Q: What does one-shot HSE06 on r2SCAN+rVV10 orbitals and geometries give for a free-standing (001) film of 6 cation layers cut from monoclinic (P21/c) Hf0.5Zr0.5O2 (Hf and Zr in alternate planes, in-plane lattice relaxed, with areas as cut, bare) (remark: not checked against measurements)?
A: The E_rel of the parent crystal (reference: bulk monoclinic P21/c) is 0.1 meV per cation.

Q: What does r2SCAN+rVV10 give for an unsupported (101) nanosheet comprising 8 cationic layers of orthorhombic Pca21-ZrO₂ (polarization along c, H₂O adsorbed on both sides, 4 per side per 37 Å² surface cell) (remark: not checked against measurements)?
A: The E_rel of the parent crystal (reference: bulk monoclinic P21/c) is 34.8 meV per cation.

Q: What does LDA on r2SCAN+rVV10 geometries give for a free-standing (100) film of 7 cation layers cut from polar orthorhombic (Pmn21) HfO2 (indexed on a 3.4 × 5.1 × 3.8 Å cell, bare) (remark: not checked against measurements)?
A: The E_rel of the parent crystal (reference: bulk monoclinic P21/c) is 101.0 meV per cation.